Calculated properties

At the HSE06 ΔSCF on r2SCAN geometries level, a Zn atom (neighbours O at 1.92, 2.03 and 2.24 Å; H at 1.67 Å; nearest metal Zn at 2.88 Å; 1.67 Å from the defect) at an O vacancy holding one H (charge -1; as H on metal; the missing O was bonded to 2 In and 2 Zn; nearest metals In at 1.5 Å, In at 2.1 Å, Zn at 2.5 Å, Zn at 2.6 Å and Ga at 3.9 Å) in underdense amorphous InGaZnO4 of density 5.24 g/cm³ (remark: not checked against measurements; a learned potential made the glass; metals trap two of the electrons, and in HSE06 such forms are almost never as stable as charge +1; without the cell's charged background, about 0.2 eV higher per unit of positive charge) shows a core-level Zn 2p binding-energy shift (relative to its element's mean in the defect-free film) of 0.48 eV.